With HSE06 at r²SCAN's lattice, we obtain for Ga incorporated on the Si sublattice next to C incorporated on the Si sublattice (Ga_Si–C_Si) in quartz (SiO2) (P3221) (charge -1, C1 symmetry, local vibrational mode: the 2nd highest of 5, in a phonon gap) (remark: its lab check passed, but had no case like this) a harmonic wavenumber of 1014 cm-1.
Calculations on InGaZnO4 (R3m) with F on 6.25% of the O sites (3.1×10²¹ cm⁻³) (crystal with Ga and Zn in separate layers, periodic array of neutral dopants, site beside 1 Ga and 3 Zn, at the undoped r2SCAN lattice, site symmetry 3m, no spin-orbit coupling) with TASK on r²SCAN geometries (remark: the same calculation in HSE06 missed its lab check; another form is close in energy, and other methods may prefer it) yield a rise of the absorption edge (undoped host with as many electrons in rigid bands) of 1.906 eV, an optical effective mass (undoped host with as many electrons in rigid bands) of 0.655 m_e and a unscreened plasma energy (undoped host with as many electrons in rigid bands) of 2.54 eV.